{"compound": "LiNdTi2O6", "space_group": "Pmc21", "method": "r2SCAN", "shear modulus [GPa]": 72.3, "modulus of elasticity in tension [GPa]": 185, "Poisson's ratio (μ)": 0.28, "theoretical density [g/cm3]": 5.06, "modulus of hydrostatic compression [GPa]": 138, "universal anisotropic index": 0.45}
{"compound": "intermetallic Cs2LiBi", "space_group": "Cmcm, No. 63", "method": "r2SCAN with spin–orbit coupling", "spin-splitting energy ΔE (VB) [meV]": 0.00, "valence-band linear Rashba/Dresselhaus spin-splitting coefficient [eV Å]": 0.00, "magnitude of the conduction-band spin splitting [meV]": 0.00, "spin-splitting parameter α of the conduction band [eV Å]": 0.00}